DFT results

At the r²SCAN on r²SCAN+rVV10 geometries level, a freestanding (100)-oriented HfO$_2$ thin film 6 cation layers thick, cut from the ferroelectric orthorhombic Pca2_1 phase (polar along c, 1×2 lateral cell, bare faces, La–F co-doping (1 La for Hf, 1 F for O) per 51 Å², at the outermost cation layer) (remark: the same calculation in r2SCAN+rVV10 missed its lab check; the doped film is only metastable) shows a segregation energy from the film's middle (negative if favorable) of -2.526 eV per La.